Calculated properties

SCAN gives Heusler Co₂MnSi in Fm3̄m a DOS within ~0.2 eV of EF of 0.282 states/eV per atom, a ⟨vF⟩ of 5.570 10⁵ m/s, a spin polarization around the Fermi energy of 99.26 % and a max. atomic spin moment ms of 3.132 μB. Experimentally, it has an ordered moment of 3.57 μB (Heusler, for Mn).
r²SCAN gives orthorhombic Hf₂PbCaO₆ in Imm2 (+1% isotropic strain within the (100) plane) a lowest ω_opt(Γ) (< 0 if imaginary) of -37.39 cm-1, a relative permittivity εr (electronic contribution, averaged over directions) of 4.918 and a static refractive index n(0) averaged over directions of 2.218.
HSE predicts that wurtzite InSb (under +3.6% shear between [11̄00] and [0001]) (remark: doubtful: the gap is so narrow that the bands may be crossed or inverted) has a computed Eg^dir of 0.157 eV. Measurements on unstrained InSb (zincblende, F-43m) find a band gap of 0.18 eV (298 K).
PET-OMat-S+D3(BJ) (machine-learned potential) predicts that tetragonal Zn₂Cd₃SeTe₄ in I4̄m2 has a GH of 15.68 GPa, a Young's modulus E in the Hill approximation of 42.13 GPa, an elastic modulus C11 of 70.02 GPa, an elastic modulus C12 of 24.77 GPa, an elastic modulus C13 of 38.70 GPa and an elastic modulus C33 of 58.42 GPa.